Computed values

monoclinic Br4 K2 Sn1 (C2/m) / rev-vdW-DF2 (remark: doubtful: it relaxed to a cell whose proportions differ from the given one's by over 8%) / transverse acoustic velocity v<sub>T</sub> in polycrystalline form: 1.430 km s⁻¹ / Debye temperature from elastic constants: 145.7 K
tetragonal Cd4 Se1 Te4 Zn1 (I-4m2), (001) biaxial strain, ε = -0.75% / Stillinger-Weber (force field) (remark: without LO-TO splitting) / maximum zone-center phonon frequency (no LO-TO splitting): 262 cm⁻¹